Calculated properties

With PBE+D3(BJ), we obtain for WS2 (tungsten disulfide) [P6_3/mmc, hexagonal] (shear strain of +3% between the [11-20] and [0001] directions) (remark: doubtful) an average electron effective mass of 0.50 mₑ.